First-principles data

Within the mean of r2SCAN and BEEF-vdW, O/Tc(0001) at -1% strain is found to have a O adsorption energy at 1/4 ML of -3.54 eV, a change in work function at 1/4 ML of 0.37 eV and an energy of swapping the top two layers under oxygen of 0.00 eV/atom.
O2 on Rh(111) at -2% strain, with oxygen at 1/4 ML was studied in r2SCAN (our DFT code), where its O2 dissociation barrier equals 0.00 eV, its O2 dissociative adsorption energy equals -2.61 eV and its work function before O2 arrives equals 5.78 eV.
Si hopping along O-Si⁴⁺-O at a rough Si(001)/SiO2 interface (around 8: Si-O-Si 128° and 133°) at +0.3% strain was studied in HSE06 (VASP, on a learned potential's structure, mesh: 2), where its formation energy relative to the atom in crystalline Si equals 2.67 eV.
Within the mean of r2SCAN and BEEF-vdW, oxygen on Pd_ML/Au(111) exposed to 30 L O₂ at 200 K is found to have an adsorption energy of the last O atoms of -1.25 eV and a mean O adsorption energy of -1.29 eV.
Ge hopping along O-Si⁴⁺-O at a Si(110)/SiO2 interface, model D (around 20: Si-O-Si 140° and 144°) was studied in PET-MAD (a learned potential), where its formation energy relative to the atom in crystalline Si equals 3.12 eV.
B migration along Si²⁺-O-Si⁴⁺ at the Si(001)/SiO₂ interface in charge state +1 (model B, across site 22, Si-O-Si angle 151°) was studied in r2SCAN (VASP, on a learned potential's structure), where its migration barrier equals 1.80 eV.
Within HSE06 + SOC, B for Si in plane 2 (site 2, with 4 Si as neighbours) at a contact of amorphous Ni0.50Si0.50 on Si, sample 3 is found to have a segregation energy from the bulk of -0.3 eV and a shift of the electron barrier of 0.396 eV.
a (11-22) GB in Ru with O inserted in interstice 3 was studied in r2SCAN (our DFT code, on a learned potential's structure, mesh ang: 32), where its segregation energy per defect equals -0.21 eV and its boundary energy equals 0.66 J/m².
the oxidative addition of the H₃Si–SiH₃ bond to N(NH₂) was studied in CCSD(T) at the basis limit, where its insertion barrier equals 12.62 kJ/mol, its reaction energy equals -292.65 kJ/mol and its singlet-triplet gap of the attacker equals 66.83 kJ/mol.
a (11-24) GB in Ru interstitially doped with C at positions 1 and 3 was studied in r2SCAN (CP2K, on a learned potential's structure, transmission mesh ang: 130), where its specific resistance equals 0.722 fΩ m².
Si hopping along Si⁰-Ge(for Si³⁺)-CH2(for O) at a Si(110)/SiO2 interface, model G (entry 7: Si-Si 2.42 Å, Si-O-Si 128°) at +4.0% strain was studied in HSE06, where its energy change in the hop equals -0.220 eV.
Within the mean of r2SCAN and BEEF-vdW, O/Ni(111) at -4.5% strain is found to have a O adsorption energy at 1/4 ML of -2.14 eV, a O adsorption energy from 1/4 to 1/2 ML of -0.81 eV, a O adsorption energy from 1/2 to 1 ML of 0.94 eV, a change in work function at 1/4 ML of 0.98 eV and an energy of swapping the top two layers under oxygen of 0.00 eV/atom.
Within HSE06 (VASP, unrelaxed), the sulfur dopant occupying the silicon position next to 3 Ge and 1 Si (site 1) within amorphous Ti₀.₅₀(Si,Ge)0.50 in contact with Si₀.₅Ge₀.₅ (wide sample 1) is found to have a segregation energy from the bulk of -1.99 eV and a shift of the electron barrier of -0.298 eV.
oxygen on a monolayer of Al on Os on Pd(111) was studied in RPA (VASP, free layers: 2, k points: 16, layers: 4), where its O adsorption energy from 1/2 to 1 ML equals -5.31 eV.
Within LDA (CP2K, on a learned potential's structure, grid ry: 600, mesh ang: 28, transmission mesh ang: 130), a Σ3 (111) twin boundary in molybdenum with sulfur replacing the host atom at the crowded site is found to have a specific resistance of 1.245 fΩ m².
HF attack at the H₂Si site of the hydrogen-terminated Si₄O₄ ring was studied in ωB97M-V (PySCF), where its reaction energy equals -0.391 eV.
Within r²SCAN, the Cu Σ3(112) grain boundary with S substituted at the loose site is found to have a segregation energy per defect of -0.29 eV and an excess volume of 1.16 Å.
Within r2SCAN (VASP, relaxed, force limit: 0.01, spin orbit: False), Si-site Sn at the junction of amorphous Ti₀.₃₃(Si,Ge)0.67 with Si₀.₅Ge₀.₅ (sample no. 4, layer 3, site no. 2, local environment: 1 Ge, 3 Si) is found to have a segregation energy from the bulk of -0.14 eV, a shift of the electron barrier of 0.031 eV and a volume added by the dopant of 7.72 Å³.
Within HSE06 (VASP, on relaxed structures, force limit: 0.015), a-SiO₂ model A at +4.5% applied strain with N migrating along O-Si(IV)-O around site 59 (Si-O-Si = 133° and 174°) is found to have an energy change in the hop of 1.16 eV.
O/Pd(1 ML)/Ir/Rh(111) (ε = +1%) was studied in RPA (VASP, free layers: 2, k points: 12, layers: 4), where its O adsorption energy at 1/4 ML equals -1.10 eV.
oxygen on Ru(0001) at +2% strain, after 30 L of O2 at 200 K was studied in kinetic Monte Carlo on r2SCAN (VASP), where its oxygen coverage equals 0.59 ML.
chemisorbed oxygen on two monolayers of Co on Ni(111) at +1% strain was studied in the mean of r2SCAN and BEEF-vdW, where its O adsorption energy at 1/4 ML equals -2.63 eV, its change in work function at 1/4 ML equals 0.60 eV and its energy of swapping the top two layers under oxygen equals 0.00 eV/atom.
the W Σ3(112) GB with interstitial H (site 3) and substitutional Si (small-volume site) was studied in r2SCAN (our DFT code, on a learned potential's structure, mesh ang: 24, spin orbit: True), where its segregation energy per defect equals -0.1 eV.
the oxidative addition of the H₃Si–NH₂ bond to AlF was studied in CCSD(T) (Psi4, basis: cc-pV(T+d)Z), where its insertion barrier equals 70.87 kJ/mol.